Sc2Y2GaSb5 (scandium yttrium gallium antimonide) (R-3m)
functional: HLE17
density of states within about 0.2 eV of the Fermi level: 0.529 states/eV per atom

La2Au3Al4Ge (P-4m2), -1% uniaxial strain along [100]
functional: r²SCAN+SOC
density of states within about 0.2 eV of the Fermi level: 0.356 states/eV per atom
energy relative to the unstrained cell: 0.746 meV/atom
uniaxial stress, positive in tension: -1.131 GPa

intermetallic IrRu4Ag (P3m1), on the lattice of IrCo4Ag
functional: PBEsol
density of states within about 0.2 eV of the Fermi level: 0.735 states/eV per atom
shear modulus (Hill average): 218.1 GPa
Young's modulus (Hill average): 575.9 GPa
elastic constant C11: 900.0 GPa
elastic constant C12: 369.2 GPa
elastic constant C13: 336.9 GPa

intermetallic MnFe3Co (I4mm)
functional: r2SCAN
remark: doubtful: the run may have ended in a false, metastable or unconverged electronic or spin state
density of states within about 0.2 eV of the Fermi level: 0.431 states/eV per atom
spin polarisation near the Fermi level: 35.28 %
largest spin moment on one atom: 2.967 μB

ScMnGe (I4/mmm)
functional: HISS
density of states within about 0.2 eV of the Fermi level: 0.252 states/eV per atom
spin polarisation near the Fermi level: 6.23 %
largest spin moment on one atom: 4.483 μB
energy relative to the P-62m structure: 9.13 meV/atom

La2RhIn4Pb2 (I4/mmm)
functional: r²SCAN+rVV10
density of states within about 0.2 eV of the Fermi level: 0.390 states/eV per atom

CrMoC2 (chromium molybdenum carbide) (P-6m2)
functional: LDA
density of states within about 0.2 eV of the Fermi level: 0.262 states/eV per atom
mean Fermi velocity: 4.419 10⁵ m/s

Nb6InGa (Pm-3), +2.4% uniaxial strain along [111], other dimensions held
functional: optB88-vdW
remark: doubtful: the cells may differ in a second way, such as a distortion that only some of them made, so their differences needn't come from the stated change
density of states within about 0.2 eV of the Fermi level: 1.385 states/eV per atom

intermetallic CaPt2ZnSn (P4/nmm)
functional: r²SCAN+D3(BJ)
density of states within about 0.2 eV of the Fermi level: 0.465 states/eV per atom

HgPb4Se2Te3 (I4mm)
functional: LDA
density of states within about 0.2 eV of the Fermi level: 0.427 states/eV per atom

NbSn2Se2S4 (C2/m), -0.75% biaxial strain in the (001) plane
functional: HSEsol
density of states within about 0.2 eV of the Fermi level: 0.163 states/eV per atom

MgPbSnSe3 (magnesium lead tin selenide) (P3m1), on the lattice of MgPbSnS3
functional: LDA
density of states within about 0.2 eV of the Fermi level: 0.062 states/eV per atom

Sn2InAlBa4Sb2 (Pm), on the lattice of Ba4AlInSn2As2
functional: PBEsol
density of states within about 0.2 eV of the Fermi level: 0.235 states/eV per atom

intermetallic MoRu2RhAl2 (P4mm)
functional: PBEsol
density of states within about 0.2 eV of the Fermi level: 0.569 states/eV per atom

BaCu4As2 (barium copper arsenide) (R-3m)
functional: LDA
density of states within about 0.2 eV of the Fermi level: 0.250 states/eV per atom

intermetallic Mo3Ag (Pm-3n), on the lattice of Mo3Ir
functional: PBEsol
density of states within about 0.2 eV of the Fermi level: 0.750 states/eV per atom